DFT results

According to r2SCAN, Al₃BN₄ (Cm) has a high-frequency dielectric constant ε∞ (r2SCAN) of 4.46.
At the r²SCAN+rVV10 level, the (1 0 3) GdPt₂Si₂ surface (P4/nmm) shows a surface energy γ of 1.7 J/m2.